B20 CoSi(001) / 7 atomic planes of N-terminated rock-salt TiN(111) / B20 CoSi(001) junction, bottom-to-top order, 5:12:5 commensurate interface supercell (surface cells per layer), max. strain 2.4%, layer-to-layer twist of close-packed rows 7°, then 7°
functional: RPBE
remark: the same calculation in r2SCAN missed its lab check; an idealized interface
work of adhesion (between the TiN and the upper CoSi): 1.06 J/m²

the W-terminated WC-type WC(0001) / hcp Ru(0001) junction, listed from the bottom up, matched at 13:16 surface cells, strained by up to 1.5%, each crystal's close-packed rows turned from the last one's by 14°
functional: r²SCAN
remark: this method missed its lab check; an idealized interface
work of adhesion (between the lower WC and the upper Ru): 5.07 J/m²